[r2SCAN meta-GGA] Hf2NbSi (P4/mmm, no. 123), at the lattice parameters of Hf2NbGa (remark: doubtful): ρ0 × λ (∥ c) = 16.97 10⁻¹⁶ Ω m²